compound & case & functional & remark & result \\
\hline
adsorbate layer of CH$_{3}$CH(CH$_{3}$)O on Al$_{3}$Ti(110) with Al termination & supercell area of 1.4 nm² & optB88-vdW//rev-vdW-DF2 & not checked against measurements & mean formation energy per adsorbate (0.7 per nm², against CH4(g), H2O(g) and H2(g)) 0.43 eV; mean formation energy per adsorbate (1.4 per nm², against CH4(g), H2O(g) and H2(g)) 0.41 eV; mean formation energy per adsorbate (2.9 per nm², against CH4(g), H2O(g) and H2(g)) 0.41 eV; mean formation energy per adsorbate (3.6 per nm², against CH4(g), H2O(g) and H2(g)) 0.39 eV; mean formation energy per adsorbate (4.3 per nm², against CH4(g), H2O(g) and H2(g)) 0.45 eV; mean formation energy per adsorbate (5.0 per nm², against CH4(g), H2O(g) and H2(g)) 0.66 eV \\
Me-amd overlayer on the Ru(0001) surface & 1.02 nm² cell, Me-amd: N,N'-dimethylacetamidinate & r²SCAN+rVV10//rev-vdW-DF2 & not checked against measurements; a forced packing, past saturation & mean formation energy per adsorbate (4.9 per nm², against CH4(g), NH3(g) and H2(g)) 4.61 eV; mean formation energy per adsorbate (5.9 per nm², against CH4(g), NH3(g) and H2(g)) 5.65 eV \\
surface-bound NH$_{2}$ on the mixed Hf/N-terminated (100) plane of HfN & supercell area of 1.03 nm² & optB88-vdW//rev-vdW-DF2 & not checked against measurements; the surface itself rearranges; the program warned about an electronic state & mean formation energy per adsorbate (12.7 per nm², against NH3(g) and H2(g)) -1.02 eV; mean formation energy per adsorbate (13.6 per nm², against NH3(g) and H2(g)) -0.83 eV; mean formation energy per adsorbate (14.6 per nm², against NH3(g) and H2(g)) -0.63 eV \\
adlayer of atomic Si on Si-terminated tetragonal WSi2(112) & supercell area of 1.24 nm² & RPBE//rev-vdW-DF2 & not checked against measurements; the surface itself rearranges; lies above a mixture of thinner and denser layers in rev-vdW-DF2 & mean formation energy per adsorbate (9.6 per nm², against SiH4(g) and H2(g)) 0.20 eV \\